Calculated properties

Compound, Case, Functional, Remark, Result
clean bixbyite In2O3(111) surface, "surface In atom (bonded to 5 O, and to N of the adsorbate; 1.2 Å below the adsorbate-free surface's top heavy atom) beside intact adsorbed SiMe3(NMe2), surface coverage 0.56 nm⁻²", PBEsol ΔSCF on r²SCAN+rVV10 geometries, "its lab check passed, but had no case like this", core-level In 3d5/2 binding-energy shift (relative to the substrate's own line) 0.11 eV
hydroxylated α-Al2O3 (0001) facet with bridge-bonded OH at a surface concentration of 15.3/nm², "In atom (in CH3In; bonded to C, and to 3 O of the surface) of the adsorbed product of the step O-H* + O-InMe2* → (O)2InMe* + CH4 (earlier: InMe3 binds at O-H and loses Me as CH4), surface coverage 0.73 nm⁻²", HSE06 ΔSCF on r²SCAN+rVV10 geometries, not checked against measurements; the product may have lower forms, core-level In 3d5/2 binding-energy shift (relative to In bonded to 3 C in gaseous InMe3) -1.89 eV